Computed values

[rev-vdW-DF2//r2SCAN+rVV10] (2×1) Si(100) with H on every dimer atom, one each, etch step (*Si)2(*SiH)SiH + H2O(g) → (*Si)2(*SiH)Si(OH) + H2(g) (H2O replacing H), 1.18 nm² cell (remark: not checked against measurements): initial-state adsorption energy E_ads (negative values indicate binding) = -0.21 eV, net reaction energy including product desorption, relative to the separated reactants = -0.58 eV, energy of the adsorbed products relative to the separated reactants, before desorption = -0.64 eV, product desorption energy = 0.06 eV
[r2SCAN+rVV10] α-cristobalite SiO2(101) with 4.9 single Si-OH groups per nm², etch step F2(g) → F (near the surface, with no covalent bond to it) + F (on the site's own Si), with none of the surface's bonds parted, where F isn't free, but shares its unpaired electron with O, 2.1 Å away (the first reaction of F2 near the Si-O back bond of (*O)3SiF), 1.63 nm² cell (remark: not checked against measurements): initial-state adsorption energy E_ads (negative values indicate binding) = -0.20 eV
[HSE06-D3(BJ)//r2SCAN+rVV10] H-terminated Si0.5Ge0.5(100)-(2×1) surface with one H per dimer atom, etch step (*Ge)2(*SiH)GeH + HCl(g) → (*Ge)2GeHCl + *SiH2 (HCl breaking the Ge-Si dimer bond), 1.22 nm² cell (remark: not checked against measurements; one random arrangement of the alloy): initial-state adsorption energy E_ads (negative values indicate binding) = -0.18 eV, energy of the product relative to the separated reactants = -0.72 eV